Ga4PAs2Sb (space group Pmm2); DFT-PBEsol; transverse sound velocity v_t of the polycrystalline aggregate 2.837 km/s; elastic Debye temperature θ_D 328.0 K
MgZnSi2O6 (space group R3); DFT-PBE; transverse sound velocity v_t of the polycrystalline aggregate 4.651 km/s; elastic Debye temperature θ_D 736.5 K